Simulation summary

H interstitial in 1:1:1 (In:Sn:Zn) amorphous In-Sn-Zn oxide was studied in HSE06 (relaxed in HSE06) (remark: a learned potential made the glass; probably too shallow; leaves out levels buried in the valence band), where its scatter (standard deviation) over sites of the occupied Kohn-Sham level of H, q = -1 equals 0.19 eV.
H interstitial in 3:1:2 (In:W:Zn) amorphous In-W-Zn oxide was studied in HISS (remark: a learned potential made the glass; leaves out levels buried in the valence band), where its scatter (standard deviation) over sites of the occupied Kohn-Sham level of H, q = -1 equals 0.31 eV.